Calculated properties

crystal, system, method, WF [eV]
Ga3Nb5, "slab model of the (101) surface, t ≈ 11 Å, outermost Nb atoms replaced with Ta", HSE06 hybrid DFT, 4.17